Calculated properties

HfZrN2 in No. 187, started as P3m1 | revTPSS | electronic DOS in a window of about ±0.2 eV centered on the Fermi energy 0.269 states/eV per atom | E − E(P-6m2) 0.00 meV per atom
Pb3GeSe4 in I4/mmm | MACE-MPA-0 (machine-learned potential) | mean atomic volume 28.5 Å³ per atom
Hf2CoRh in No. 123 | PBEsol | mean atomic volume 15.9 Å³ per atom
Mo7RhNi2 in No. 156, on the lattice of Ru7RhNi2 | HSE06 | electronic DOS in a window of about ±0.2 eV centered on the Fermi energy 0.711 states/eV per atom
Ba2Sr2Se3Te in I4/mmm, at 2 GPa | TM | average electron effective mass 0.38 m₀
Ir2NiCuAl2 in No. 99, -2.4% uniaxial strain along [110] | PBEsol | calculated E_g 0.00 eV
K2HfTaO6 in No. 123, P4/mmm order with 33% unlike pairs | r2SCAN | ρ_calc 6.587 g/cm³ | mean nearest-neighbour distance 2.179 Å
C6H15N3O7 in No. 4, at 1 GPa | rVV10 | calculated direct band gap 3.588 eV
NbVN in No. 129 | HSE06 | elastic tensor component C44 125.5 GPa | ν (Hill average) 0.287 | speed of sound (longitudinal, polycrystalline) 8.019 km/s | transverse elastic wave velocity in the polycrystal 4.383 km/s | elastic Debye temperature θ_D 646.2 K
Mg2TaPt4Si3 in P-4m2 | PET-OMat-S (machine-learned potential) | B_0 145 GPa
Cd5Hg3S7Te in Cm | HSE06 | ΔE_f -0.52 eV/atom
Sc6AsN5 in No. 157 | PBEsol0 | calculated E_g 3.42 eV
Sn5SSe4 in C2/m, at 3 GPa | PBEsol | mean atomic volume 24.6 Å³ per atom
WMoO6, two-dimensional (2D) nanosheet, +0.8% biaxial strain in its plane | TASK (remark: doubtful) | electron affinity 6.48 eV
CoNi4Cu3 in No. 10, +1% biaxial strain in the (001) plane | HISS (remark: doubtful) | mean atomic volume 12.2 Å³ per atom
MgMoO4 in I41/a | HSE06 (remark: doubtful) | harmonic mean of the directional hole effective masses 1.655 m₀